Calculated properties

| Crystal | Symmetry | Theory | Volume [Å3/atom] |
|---|---|---|---|
| rhombohedral HfCaO3 | R-3 | SevenNet-0 (machine-learned potential) | 14 |
| orthorhombic ordered CuGa0.5Al0.5Te2 | Fmm2 | HSE06 | 28 |